a shorted capacitor of polar (Pca21) Hf0.5Zr0.5O2 (001) between Ti-ended TiN(111) electrodes, 8 cation planes thick, ordered alloy, rock-salt TiN strained to fit the film, abrupt single-domain model, polarization counted from cubic fluorite, with Ru in place of the metal of the electrode's first plane at its top interface, at the bottom electrode by PBEsol on r2SCAN+rVV10 geometries (remark: the same calculation in r2SCAN+rVV10 missed its lab check; includes any change in the interface's bonding) => switching-induced shift of the electron injection barrier (P away from minus toward the electrode) 0.66 eV